Calculated properties

Formula  Space group  System  Method  Remark  Result
Ta2WMo2  #107  (001) plane strained biaxially by -1.5%  PBEsol  -  ε_⊥ (normal to the (001) plane) 1.214 %
Eu2MgO3  Immm  -2.4% biaxial strain in the (010) plane  MACE-MPA-0 (machine-learned potential)  -  mean atomic volume 13.8 A^3/atom
Sb2OS2  -  two-dimensional structure, in-plane uniaxial ε = +4.8%, ⊥ shortest lattice translation, other dimensions kept constant  PBEsol  -  EA 3.47 eV
HfTiSi2  Pmn21  +2% uniaxial strain along [100]  PBEsol  -  mean atomic volume 15.7 A^3/atom
Hf2Pb3C3Sn2  #160  pressure: 4 GPa  r²SCAN  -  near-Fermi-level density of states (DOS, window half-width ≈ 0.2 eV) 0.466 states/eV per atom
MnSe  #194  -  MS2  not the ground state  Fermi-level density of states 0.205 states/eV per atom; Fermi-surface average of v_F 3.122 10⁵ m/s; degree of spin polarisation around E_F 5.81 %; largest atomic spin magnetic moment 4.430 Bohr magnetons
GeSi2O6  #21  (100) plane strained biaxially by +2%  rigid-ion Morse (force field)  -  mean atomic volume 15.2 A^3/atom
YSc4InN6  #8  -  HSE06  -  calculated minimum direct band gap 1.613 eV
CaPbTe2  P4/mmm  +2.4% biaxial strain in the (001) plane, other dimensions held  PET-MAD-S 1.6 (machine-learned potential)  -  E(ε) − E(0) 12.52 meV/atom; half-trace of the in-plane stress tensor (compression negative) 2.315 GPa
WReSe4  Pm  -  r2SCAN+rVV10  -  near-Fermi-level density of states (DOS, window half-width ≈ 0.4 eV) 0.288 states/eV per atom
hexagonal close-packed Nb  -  -  r²SCAN  -  near-Fermi-level density of states (DOS, window half-width ≈ 0.2 eV) 1.321 states/eV per atom
Ru3Ir5  #38  (001) plane strained biaxially by -1.2%  PET-OMat-S (machine-learned potential)  -  E(ε) − E(0) 8.302 meV/atom; half-trace of the in-plane stress tensor (compression negative) -7.915 GPa